Q: What does r2SCAN+rVV10 give for initially clean GaN(10-10) after adsorption of 6.1 H atoms per nm² (0.99 nm² slab cell) (remark: from a provisional projection)?
A: The initial mean ICOHP of intact N–Ga backbonds, surface N later bonded to 1 added H is -7.05 eV and the average N-Ga back-bond ICOHP after surface modification (unbroken bonds, surface N with 1 added H) is -5.51 eV.